Computed values

PbMgAsO4F [#15] / PBEsol / energy of formation -1.9 eV per atom
FrKNaP [#164] / PET-MAD-S 1.6 (machine-learned potential) / elastic constant C11 29.53 GPa / elastic constant C12 6.24 GPa / elastic constant C13 -2.02 GPa / elastic constant C33 9.97 GPa / elastic constant C44 -27.09 GPa
Rb4CuAu3O8 [Cm], at 1.5 GPa / HSE06 / lattice constant a 9.032 Å / lattice constant b 11.71 Å / lattice constant c 6.532 Å / density 5.761 g/cm³ / mean distance to the nearest neighbour 2.134 Å / shortest distance from Rb to its first shell of neighbours 2.758 Å
Ag3AsS4 (silver thioarsenate) [#31], ε_biax = +2% in the (100) plane, all other strains zero / HSE06 / theoretical smallest direct gap 1.635 eV / hole mass (harmonic mean over directions) 0.936 m_e / energy relative to the unstrained cell 6.151 meV/atom / mean in-plane stress, positive in tension 2.095 GPa
Sr2CaNbO6 [C2/m] / r2SCAN / volume 14 Å³ per atom
Co4Ni3Cu [#10], ε = +2% along [010], all other strain components zero / PBEsol / mean distance to the nearest neighbour 2.440 Å / shortest distance from Ni to its first shell of neighbours 2.425 Å / longest distance from Ni to its first shell of neighbours 2.507 Å
HfZrSi2 [P4/mmm], +1% uniaxial strain along [100] / SevenNet-l3i5 (machine-learned potential) / volume 20 Å³ per atom
Au3Ag2Zn [Cmmm], -1.5% uniaxial strain along [100] / PBEsol / density of states within about 0.4 eV of the Fermi level 0.275 states/eV per atom / energy relative to the unstrained cell 0.446 meV/atom / uniaxial stress, positive in tension -0.657 GPa